YRhGe (Pnma), neutral H interstitial, 24-atom cell, from the pure elements by HSE06 hybrid DFT (remark: doubtful: it includes the strain energy of another functional's geometry) → E<sub>f</sub> -0.15 eV
La<sub>5</sub>PSe<sub>4</sub> (I4/mmm), (001) surface plane, 15.0 Å film by optB88-vdW → work function Φ 2.55 eV